| Crystal | Space group | Case | Theory | Result |
|---|---|---|---|---|
| 413 MAX phase AlTi4N3 | - | (10-11) facet, terminated by N (out of TiN) over N, Ti, Ti (out of TiN) and Ti and, on the other side, terminated by N (out of TiN) over N, N, Ti, Ti (out of TiN) and Ti | DFT-r2SCAN | γ_avg 2.78 J/m2; directionally averaged mean tensile surface stress f 0.3 N/m |
| ferroelectric LiTaO3 | R3c | (10-10) surface, ending in O over LiTaO | DFT-r2SCAN | γ_avg 1.42 J/m2; occupied surface-state energy relative to the VBM 0.36 eV; E_CBM − ESS (lowest unoccupied surface state) 0.12 eV; directionally averaged mean tensile surface stress f -0.5 N/m |
| CsCl-type LiHg | - | (111) facet, terminated by Hg over Li and, on the other side, terminated by Li over Hg | DFT-r2SCAN | γ_avg 0.68 J/m2; directionally averaged mean tensile surface stress f 0.2 N/m |
| Sr3Cu2Ga4 | C2/m | (100) facet, terminated by Cu over Ga and, on the other side, terminated by Sr over Ga | DFT-r2SCAN | γ_avg 0.84 J/m2; directionally averaged mean tensile surface stress f 0.0 N/m |
| ScCuSi | P-62m | (10-10) facet, terminated by Cu over Si and, on the other side, terminated by ScCuSi over Cu | DFT-r2SCAN | γ_avg 1.90 J/m2; directionally averaged mean tensile surface stress f 0.8 N/m |
| Tb3Ru2Ge3 | Cmcm | (001) facet, terminated by TbGe over Tb and, on the other side, terminated by Tb over Ru | DFT-r2SCAN | γ_avg 1.34 J/m2; directionally averaged mean tensile surface stress f 1.1 N/m |
| WMnIr6 | P4/mmm | (001) facet, terminated by WMnIr2 over 4 Ir and, on the other side, terminated by 4 Ir over WMnIr2 | DFT-r2SCAN | γ_avg 3.29 J/m2; directionally averaged mean tensile surface stress f 2.7 N/m |
| LaRhGe3 | I4mm | (101) facet, terminated by La over Ge and, on the other side, terminated by Ge over Ge and Rh | DFT-r2SCAN | γ_avg 1.21 J/m2; directionally averaged mean tensile surface stress f 1.5 N/m |
| CaSn2O4 | Imma | (001) facet, terminated by Sn2O4 over Sn and, on the other side, terminated by Sn over 2 O | DFT-r2SCAN | γ_avg 0.77 J/m2; occupied surface-state energy relative to the VBM 0.30 eV; E_CBM − ESS (lowest unoccupied surface state) 0.66 eV; directionally averaged mean tensile surface stress f 0.9 N/m |
| NaAg2 | Fd-3m | (100) facet, terminated by Na over 2 Ag and, on the other side, terminated by 2 Ag over Na | DFT-r2SCAN | γ_avg 0.70 J/m2; directionally averaged mean tensile surface stress f 0.5 N/m |
| Nb5Ge3 | I4/mcm | (112) facet, terminated by Nb over 4 Ge and, on the other side, terminated by Ge over 2 Nb | DFT-r2SCAN | γ_avg 2.02 J/m2; directionally averaged mean tensile surface stress f 2.6 N/m |
| Ca4GeSe5 | I4 | (110) facet, terminated by GeSe over CaSe and, on the other side, terminated by CaSe over CaSe, CaSe and CaSe | r²SCAN+rVV10 | γ_avg 0.65 J/m2; occupied surface-state energy relative to the VBM 0.32 eV; directionally averaged mean tensile surface stress f 0.3 N/m |
| Y4InS2 | Cmcm | (001) facet, terminated by YIn over Y and, on the other side, terminated by Y over S, Y and S | r²SCAN+rVV10 | γ_avg 1.30 J/m2; directionally averaged mean tensile surface stress f 1.1 N/m |
| Zr5Al3 | P63/mcm | (10-10) facet, terminated by Zr over Zr and Al and, on the other side, terminated by ZrAl over Zr | DFT-r2SCAN | γ_avg 1.78 J/m2; directionally averaged mean tensile surface stress f 1.3 N/m |
| Ba7TeSe5 | Cmcm | (001) facet, terminated by Ba over Se, Ba and Se and, on the other side, terminated by BaTe over Ba | r²SCAN+rVV10 | γ_avg 0.43 J/m2; directionally averaged mean tensile surface stress f -0.1 N/m |
| Li2Sn5 | P4/mbm | (100) facet, terminated by Sn over Sn and Li and, on the other side, terminated by Sn over Li | DFT-r2SCAN | γ_avg 0.48 J/m2; directionally averaged mean tensile surface stress f 0.6 N/m |